DFT results

[r²SCAN+rVV10] stannite Cu2HgSiTe4 (I-42m), temperature: 300: lattice contribution to the thermal conductivity at room temperature, maximized over direction (Boltzmann equation, r2SCAN functional) = 2.82 W m⁻¹ K⁻¹, isotope-pure κ_ph at room temperature, averaged over directions (BTE, r2SCAN) = 2.62 W m⁻¹ K⁻¹, four-phonon (4ph) share of scattering among the phonons responsible for heat transport at room temperature from the Peierls–Boltzmann equation in r2SCAN = 21.9 %, phonon mean free path at 50% cumulative lattice thermal conductivity at room temperature (BTE, r2SCAN) = 78.0 nm, lattice thermal conductivity along the a axis at room temperature from the Boltzmann transport equation with r2SCAN = 2.82 W m⁻¹ K⁻¹, lattice thermal conductivity along the b axis at room temperature (BTE, r2SCAN) = 2.82 W m⁻¹ K⁻¹